Computed values

With PET-OMAD-S (machine-learned potential), we obtain for Hg2P3Cl (space group C2/c) (+1.6% axial strain in the [100] direction) a strain energy of 0.767 meV/atom and a longitudinal stress in uniaxial tension (+) or compression (−) of 0.722 GPa. With PBE+D3(BJ), we obtain for NbWSSe3 (space group P3m1) (-3% biaxial strain in the (0001) plane, other dimensions held) a near-Fermi-level density of states (DOS, window half-width ≈ 0.2 eV) of 0.542 states/eV per atom, a strain energy of 27.61 meV/atom and a mean in-plane stress (negative in compression) of -7.658 GPa. With MACE-MPA-0 (machine-learned potential), we obtain for B11 ZrAg (space group P4/nmm) (remark: doubtful: it relaxed to a cell whose proportions differ from the given one's by over 8%) a heat of formation of -0.12 eV/atom. With PBEsol, we obtain for MgAg2GeTe4 (space group I-4) (under biaxial strain of -2.4% in the (001) plane) an out-of-plane strain ε_⊥ for the (001) orientation of 3.290 %.